Calculated properties

- SiOCH model surface of methylated a-SiO₂ (2.8 Si-CH₃/nm², 1.4 OH/nm²), tetrakis(dimethylamido)titanium adsorbed, lateral cell area: 1.45 nm²: r2SCAN+rVV10 (remark: one patch of a glass that a learned potential made; the slab may have a lower form) minimum interatomic distance between N of the adsorbed molecule and H of the substrate surface 1.63 Å, maximum relative elongation of the molecule's Ti–N bonds on adsorption 4 %, q_Bader of the adsorbed molecule 0.10 e